Calculated properties

Q: What does TM give for Li$_{4}$HF$_{3}$ [Pm$\bar{3}$m, #221] (+1.5% shear strain between [110] and [001])?
A: The ΔE vs. the undeformed cell is 0.320 meV atom⁻¹ and the τ$_{shear}$ is 0.923 GPa.

Q: What does DFT (PBEsol) give for CaCu$_{2}$Si [R$\bar{3}$m, #166]?
A: The formation enthalpy is -0.33 eV/atom.

Task: estimate the Stillinger-Weber (force field) result for Zn$_{7}$S$_{4}$TeSe$_{2}$ [Cm, #8].
Answer: mean atomic volume 22.1 Å³ per atom

Q: What does hybrid DFT (HSE06) give for BaPdZn$_{2}$ [R$\bar{3}$m, #166]?
A: The average DOS within approximately ±0.2 eV of the Fermi level is 0.522 states/eV per atom and the Fermi velocity averaged over the Fermi surface is 5.823 10⁵ m/s.

Q: What does AM05 give for SrH$_{2}$GeO$_{2}$BrCl [Cm, #8]?
A: The mean atomic volume is 17.0 Å³ per atom.

Q: What does PET-OMat-S (machine-learned potential) give for ScAlN$_{2}$ [P2/m, #10]?
A: The formation enthalpy is -1.52 eV/atom.

Task: estimate the DFT (r2SCAN) result for Mg$_{2}$Cd$_{2}$ZnS$_{5}$ [Cm, #8].
Answer: mean atomic volume 23.0 Å³ per atom

Q: What does SG4 give for In$_{2}$GeTe [I$\bar{4}$2d, #122]?
A: The mean atomic volume is 32.1 Å³ per atom.

Q: What does DFT (r2SCAN) give for Sr$_{3}$Sb$_{2}$O$_{8}$ [R$\bar{3}$m, #166] (remark: doubtful)?
A: The reciprocal of the direction-averaged inverse hole effective mass is 2.567 m_0.

Task: estimate the DFT (PBEsol) result for CaOsRuO6 [P312] (remark: doubtful: the gap is so narrow that the bands may be crossed or inverted).
Answer: calculated smallest direct gap 0.176 eV

Q: What does DFT (r2SCAN) give for MgZrAuZn [F-43m]?
A: The a-axis lattice constant is 6.616 Å, the density is 8.667 g cm⁻³ and the average nearest-neighbor distance is 2.865 Å.

Task: estimate the hybrid DFT (HSE06) result for Ta$_{2}$MoN$_{3}$ [P$\bar{6}$2c, #190].
Answer: mean atomic volume 11.1 Å³ per atom